- dissociation of adsorbed CH3CH(CH3)OH into CH3CH(CH3)O* and H* on Ru(0001) bearing 1.3 2,4-dimethylpentadienyl per nm², 1.59 nm² cell, dmpd: 2,4-dimethylpentadienyl: harmonic transition-state theory on rev-vdW-DF2 (remark: this method missed its lab check on clean surfaces' barriers; any barrier to entering the layer is left out; may be too fast, as any rise to the separated fragments isn't counted) log10 of the reaction probability per collision from the gas (300 °C, if the layer doesn't block it) -0.7
- surface reaction SiH2Cl2* → SiHCl2* + H* on the (110) face of CsCl-type RuSi with mixed Ru–Si termination and 16.5 preadsorbed Ru per nm², supercell area of 0.97 nm²: rev-vdW-DF2 (remark: this method missed its lab check on clean surfaces' barriers; the surface itself rearranges; the program warned about an electronic state; no saddle was found on the path; it binds differently on the clean surface; further bonds break past the saddle) energy of the proposed path's top less that on the clean surface, both relative to the gas 0.74 eV
- aqueous cleavage of the Ge-O bond of GeH(GeH3)2-OH (a cluster model of germanium) by OH⁻, 3 added explicit waters, c(etchant) = 1 mol/L, along the associative path: ωB97M-V/C-PCM//B3LYP-D4 (remark: this method missed its lab check; the change with temperature is unreliable) log10 of the Eyring rate per bond in s⁻¹ (80 °C, 1 mol/L of etchant) 6.3
- a single F adatom on Rh(100): RPBE (remark: not checked against measurements) adsorption energy from the free atom (negative if bound) -3.554 eV
- clean Mo(110) single-crystal surface, ordered monolayer of the carboxylic acid C12H25NO2 (R-COOH → RCOO* + ½ H2, R = 11-aminoundecyl), molecules packed at 4.09 per nm², 2 to a cell: r2SCAN+rVV10 on rev-vdW-DF2 geometries (remark: not checked against measurements; a carboxylate has bent over, and binds through its carbon too) reaction energy per molecule (from the uncoated surface and the gas, negative if favourable) -3.41 eV
- gas-phase ligand exchange Pt(CH3)3Cp + AlCl3 → Pt(CH3)3Cl + AlCpCl2: PBE0-D3(BJ)//ωB97X-D3(BJ) (remark: not checked against measurements) reaction enthalpy at 298 K 85.5 kJ/mol
- amorphous In-Zn-O with In:Zn = 1:2, In atom (neighbours O at 2.09, 2.11, 2.12 and 2.22 Å; nearest metal Zn at 2.99 Å; 1.99 Å from the defect) with the most spin in its sphere at an O vacancy with one H 2.0 Å away (charge 0; as H on metal; the missing O was bonded to 2 In and 2 Zn; the metals nearest to the vacant site are Zn at 1.9 Å, In at 2.0 Å, In at 2.2 Å, Zn at 3.0 Å and Zn at 3.3 Å): DFT (r2SCAN) (remark: not checked against measurements; a learned potential made the glass; it may ionize in a larger cell; this method's Ga and In couplings were 30 to 70% too small in two measured radicals; the isotropic part lacks core polarization; this form is never the stable one in HSE06) isotropic ¹¹⁵In hyperfine coupling 1425 MHz, principal ¹¹⁵In hyperfine value (smallest in size) 1364 MHz, principal ¹¹⁵In hyperfine value (middle in size) 1368 MHz, principal ¹¹⁵In hyperfine value (largest in size) 1543 MHz
- wurtzite GaN in P63mc, P on N's site next to interstitial Li, charge +1: DFT (r2SCAN) (remark: such values missed their lab check, which had only other elements) initial-state Ga 2p binding-energy shift from the perfect crystal (mean over 2 atoms 1.9 Å from the defect's centre) 0.79 eV, initial-state Ga 2p binding-energy shift from the perfect crystal (one atom 2.6 Å from the defect's centre) 0.76 eV, initial-state Ga 2p binding-energy shift from the perfect crystal (one atom 2.9 Å from the defect's centre) 0.71 eV, initial-state Ga 2p binding-energy shift from the perfect crystal (one atom 3.0 Å from the defect's centre) 0.44 eV, initial-state Ga 2p binding-energy shift from the perfect crystal (one atom 3.3 Å from the defect's centre) 0.42 eV, initial-state Ga 2p binding-energy shift from the perfect crystal (mean over 2 atoms 3.5 Å from the defect's centre) 0.57 eV
- rutile GeO2 (P42/mnm) with a 6.25% Hf fraction on the Ge sublattice (2.2×10²¹ cm⁻³), without spin-orbit coupling, periodic arrangement of neutral dopant atoms, undoped bulk r2SCAN cell dimensions: HSE06 on r2SCAN geometries (remark: not checked against measurements) mean energy of the Hf d level in the conduction band (above the valence band edge) 6.16 eV, bottom of the Hf d level in the conduction band (above the valence band edge) 6.04 eV, top of the Hf d level in the conduction band (above the valence band edge) 6.23 eV, filling of the Hf d level in the conduction band 0.0 %, share on Hf of the Hf d level in the conduction band 54 %
- freestanding HfO2 membrane with (010) faces and 6 cation layers, derived from the polar oIII polymorph (Pca2_1), polar axis c, 2×1 cell, bare, doped with 1 Al for Hf and 1 interstitial H per 53 Å² cell, dopants in the outermost cation layer at the face with the higher vacuum level before doping: LDA on r2SCAN+rVV10 geometries (remark: the same calculation in r2SCAN+rVV10 missed its lab check) segregation energy from the film's middle (negative if favorable) -1.294 eV per Al
- ordered Hf0.5Zr0.5O2 in Pc, No. 7, complex of substitutional yttrium on the zirconium site and substitutional nitrogen on the oxygen site, polar orthorhombic phase, Hf and Zr in alternate (001) planes, charge +3, spin 1/2, on the O site with 1 Hf and 2 Zr at a mean 2.11 Å, about C1 symmetry, nucleus: O with 2 Hf at 2.13 to 2.23 Å and 2 Zr at 2.15 to 2.36 Å, 2.54 Å from the atom with the most spin: DD-PBE0 on HSE06 geometries isotropic ¹⁷O hyperfine coupling a -5.07 MHz, axial ¹⁷O hyperfine coupling b (A∥ = a + 2b) -3.17 MHz, quadrupole coupling eQVzz/h of ¹⁷O -1.21 MHz, net spin on the atom (in its Voronoi cell) 0.018 electrons
- SiHCl(ad) → SiCl(ad) + H(ad) on Co/Si-terminated CoSi(100) precovered with 13.7 × 10¹⁴ Si atoms/cm², supercell area of 1.17 nm²: rev-vdW-DF2 (remark: this method missed its lab check on clean surfaces' barriers; the surface itself rearranges) activation barrier from the adsorbed reactant 0.41 eV, reverse activation barrier from the separately adsorbed products 1.10 eV, energy of the transition state less that on the clean surface, both relative to the gas 0.67 eV
- (CH3)3CNH2 adsorbed on Ir(111) precovered with 1.9 hfac per nm², 1.61 nm² cell, hfac: hexafluoroacetylacetonate: RPBE//rev-vdW-DF2 (remark: the same calculation in rev-vdW-DF2 missed its lab check on clean surfaces) adsorption energy (negative if bound) 0.17 eV
- uncovered (110) face of tantalum, C atom (in C2H4; bonded to H and C, and to 3 Ta of the surface) of reacted GaEt3 (split into C2H5Ga (on Ta), C2H5 (on Ta), C2H4 (on Ta) and H (on Ta)), θ = 0.81 nm⁻²: r2SCAN ΔSCF on r2SCAN+rVV10 geometries (remark: its lab check passed, but had no case like this; other products may be lower) core-level C 1s binding energy (from the Fermi level, calibrated to one measured line) 283.47 eV
- an O vacancy holding one H in amorphous In-Ga-Sn-Zn oxide (In:Ga:Sn:Zn = 2:1:1:2): DD-PBE0 (remark: a learned potential made the glass; not checked against measurements; leaves out levels buried in the valence band; some of its traps are shallow in r2SCAN, and may ionise in a larger cell) standard deviation over sites of the filled Kohn-Sham defect level (charge -1) 0.39 eV
- wurtzite AlN in P63mc, Ti on Al's site next to Y on Al's site, charge 0, spin 1/2, about Cs symmetry, nucleus: Al with 4 N at 1.84 to 1.91 Å, 3.22 Å from the atom with the most spin, mean of 2 alike: PBEsol on HSE06 geometries (remark: the isotropic part lacks core polarization) isotropic ²⁷Al hyperfine coupling a 3.55 MHz, axial ²⁷Al hyperfine coupling b (A∥ = a + 2b) 0.81 MHz
- clean Ni(111) single-crystal surface, ordered monolayer of the phosphonic acid C18H39O3P (R-PO(OH)2 → RPO3H* + ½ H2, R = octadecyl), molecules packed at 3.85 per nm², 1 to a cell: r2SCAN+rVV10 on rev-vdW-DF2 geometries (remark: this kind of calculation missed its lab check; such changes were mostly too negative) change in work function on coating -1.07 eV
- amorphous In-Zn oxide (In:Zn = 5:1), In atom (bonded to 5 O; 3.58 Å from the defect) at interstitial H (charge +1; as a hydroxyl; nearest metals Zn at 2.4 Å, In at 2.6 Å, In at 2.7 Å, In at 3.0 Å and In at 3.1 Å): HSE06 on r2SCAN geometries (remark: such values missed their lab check, which had only other elements; a learned potential made the glass; the sign means little, as η is near 1) quadrupole coupling C_Q of ¹¹⁵In 193 MHz
- Al(N(CH3)2)2(dmap) adsorbed on Al-terminated NiAl(100), dmap: 1-dimethylamino-2-propoxide: optB88-vdW//rev-vdW-DF2 (remark: the same calculation in rev-vdW-DF2 missed its lab check) adsorption energy (negative if bound) -3.47 eV, formation energy (against Al(s), CH4(g), H2O(g), NH3(g) and H2(g)) 2.42 eV
- amorphous Ga-Zn oxide (Ga:Zn = 1:2), O vacancy holding one H (charge 0; as H on metal; the missing O was bonded to 1 Ga and 3 Zn; nearest metals Ga at 1.7 Å, Zn at 2.0 Å, Zn at 2.8 Å, Zn at 3.1 Å and Ga at 3.5 Å): hybrid DFT (HSE06) (remark: not checked against measurements; a learned potential made the glass; the structure isn't a minimum in HSE06; it may ionize in a larger cell) energy relative to the mean of the two neighbouring charge states (positive if this form is never stable) 0.78 eV
- (0001) face of wurtzite-structure ZnO after hydroxylation, carrying 5.6 OH bridges per nm², adsorbed product of the step O-H* + InMe2(dmp) → O-InMe(dmp)* + CH4 (dmp = 3-dimethylaminopropyl), θ = 0.92 nm⁻²: r2SCAN on r2SCAN+rVV10 geometries (remark: the slab has an unscreened polarization field; the product may have lower forms) shift of the vacuum level by the adsorbate (relative to the adsorbate-free surface) 0.69 eV
- TS3, acid (H3O⁺) hydrolysis of the Si-N bond of SiF3-N(SiH3)2 (SiN_x cluster), aq., 1 further explicit water, etchant at 1 mol/L, associative path; at this point: Si-N breaks and H transfer: ωB97M-V/SMD//B3LYP-D4 Si-N Wiberg bond order (bond to the leaving group) 0.16, intrinsic atomic orbital charge on the central Si 2.10 e, intrinsic atomic orbital charge on the leaving N -1.15 e
- an O vacancy holding one H in amorphous In-Si oxide (In:Si = 14:1), charge +1, with H bonded to In at 1.82 Å, In at 2.10 Å, and 2.68 Å from the nearest O: DFT (r2SCAN) (remark: a learned potential made the glass; this method's wavenumbers just missed their lab check) highest harmonic wavenumber of H 1415 cm-1, Bader charge of H -0.42 e
- OsAl in Pm-3m, No. 221, substitutional yttrium on the aluminum site, rich limits from the elemental reference phases or the onset of spontaneous vacancy formation, neglecting secondary compound phases: optB86b-vdW on r2SCAN geometries (remark: not checked against measurements) solution energy (Os-rich, Y from bulk Y) 1.06 eV, solution energy (Al-rich, Y from bulk Y) 1.80 eV
- pristine CoSi2(111) terminated by a complete Si–Co–Si triple layer, N atom (bonded to 2 C and Al) of intact adsorbed Al(NMe2)3, θ = 0.91 nm⁻²: PBEsol ΔSCF on r2SCAN+rVV10 geometries (remark: not checked against measurements; the hole is probably overscreened in this small cell) core-level N 1s binding-energy shift (relative to N bonded to 2 C and Al in gaseous Al(NMe2)3, after adding the adsorbate-free surface's work function) -0.56 eV
- a-SiO2 with free OH at 1.4 per nm², reaction Si(tfac)2* + Htfac(g) → Si(tfac)3* + H* (on O) (tfac = trifluoroacetylacetonate) at a top Si atom (originally bonded to 4 O), 1.45 nm² supercell: rev-vdW-DF2//r2SCAN+rVV10 (remark: not checked against measurements; a state may be metastable; another Si also takes a fifth neighbour, which the equation doesn't show; crowded by its periodic images; one patch of a glass that a learned potential made; the site is in a strained three-membered ring; the surface is metastable, as it has a lower form) reaction energy of the ligand's uptake -0.65 eV
- interstitial O near the interface of Al2O3 on cation-terminated In0.5Ga0.5As(001), 9.0 Å into the In0.5Ga0.5As from interface 2, the lower cation-terminated (001) face of In0.5Ga0.5As against Al2O3, bonded to 1 As + 1 Ga at charge 0, bonded to 2 Ga + 2 In at charge -2: TASK (remark: one site in one model; one charge is only metastable; its depth differs with its charge; the same calculation in HSE06 missed its lab check) transition level above valence band of In0.5Ga0.5As (0/-2) 1.01 eV
- 4H-SiC(0001) with one Si–OH bond at every outermost Si atom, band of the Si-O stretch of OH bonded to Si (the lower in wavenumber of 2 such; 6 modes per cell) at the reacting site before the step O-H* + Hf(NMe2)4 → O-Hf(NMe2)3* + HNMe2, 1.0 nm² surface cell: DFT (PBEsol) (remark: not checked against measurements; an idealized termination) infrared intensity (per cell, field normal to the surface) 2.3 km/mol
- WSi2 in I4/mmm, Os on W's site: DFT (r2SCAN) (remark: not checked against measurements; may not be converged with the cell's size) solution energy (against bulk Os and bulk W) 0.74 eV
- dissociation of [Pb(C2H3O2)(H2O)3]⁺ into [Pb(C2H3O2)(OH)(H2O)], H2O and H⁺ in water, ligand, in any protonation state: acetate: ωB97M-V/SMD//B3LYP-D4 with 12 explicit outer waters (remark: this method missed its lab check; the method's mean absolute error on like measurements is 1.6 log units) pKa at 25 °C 7.6, standard Gibbs energy of reaction at 25 °C 43.4 kJ/mol
- Si_2Ge≡Ge• dangling bond with added F, near the SiO2/relaxed Si0.75Ge0.25(001) interface, in the Si0.75Ge0.25, 0.9 Å away from interface 1: hybrid DFT (HSE06) (remark: one site in one model) net spin moment (charge state 0) 0.00 μB, length of the F atom's shortest bond, to Ge (charge state 0) 1.769 Å, intrinsic atomic orbital (IAO) charge of the F atom (charge state 0) -0.54 e
- adsorbed SiH3CH3 splitting into adsorbed CH3 and adsorbed SiH3 on the Si-terminated (110) facet of Mo3Si, precovered with 3.7 N(CH3)2 nm⁻², supercell area of 1.35 nm²: harmonic transition-state theory on r2SCAN+rVV10//rev-vdW-DF2 (remark: the same calculation in rev-vdW-DF2 missed its lab check on clean surfaces' barriers; the layer rearranges into a higher form than its reference, and a lower one may exist; the search may have missed a lower arrangement of the layer) log10 of the forward rate constant in s⁻¹ (200 °C) 0.0, log10 of the forward rate constant in s⁻¹ (300 °C) 2.2, log10 of the forward rate constant in s⁻¹ (400 °C) 3.7, log10 of the backward rate constant in s⁻¹ (300 °C, per site at unit coverages) 9.0, log10 of the reaction probability per collision from the gas (300 °C, if the layer doesn't block it) -4.4